Computed values

Within r²SCAN on r²SCAN+rVV10 geometries, a C atom (in a molecule with no bond to the surface; bonded to 2 H, N and C) of intact adsorbed (3-aminopropyl)triethoxysilane on silanol-terminated SiO2 (α-cristobalite, (101) face) with 4.9 single ≡Si–OH sites per nm² (adsorbed at an areal density of 0.61/nm²) is found to have a C Bader charge (ground state) of 0.38 e, a Bader charge on C in the core-hole state, including the charge of the hole of -0.73 e and an adsorbate's uptake of Bader electrons in response to core ionisation (overstates the charge transfer) of 0.07.
Within r²SCAN on r²SCAN+rVV10 geometries, a C atom (bonded to 2 H and 2 C; one of 2 alike) of intact adsorbed trimethyl(pyrrolidino)silane on (0001) face of ruthenium with 25% of its hcp hollows filled by oxygen in a 2×2 superstructure (adsorbed at an areal density of 0.99/nm²) is found to have a C Bader charge (ground state) of 0.01 e, a Bader charge on C in the core-hole state, including the charge of the hole of -1.06 e and an adsorbate's uptake of Bader electrons in response to core ionisation (overstates the charge transfer) of 0.37.
Within r²SCAN on r²SCAN+rVV10 geometries, a C atom (in C2H6N; bonded to 3 H and N; one of 2 alike) of the adsorbed product of the step Ti(NMe2)4 → Ti(NMe2)3* + NMe2* on clean Mo(110) (adsorbed at an areal density of 0.89/nm²) (remark: the product may have lower forms) is found to have a C Bader charge (ground state) of 0.31 e, a Bader charge on C in the core-hole state, including the charge of the hole of -0.77 e, an adsorbate's uptake of Bader electrons in response to core ionisation (overstates the charge transfer) of 0.58 and a peak-to-peak variation of the initial-state carbon 1s shift among like atoms of 0.24 eV.